formula; space group; system; functional; longest distance from Fr to its first shell of neighbours [Å]; mean transverse strain [%]
FrK4Br5; Immm; +1.2% uniaxial strain along [010]; DFT-r2SCAN; 3.633; -0.142